Ti3AlP4 (Pm, no. 6) by r2SCAN+rVV10 -> net magnetic moment μ 0.02 μ_B/atom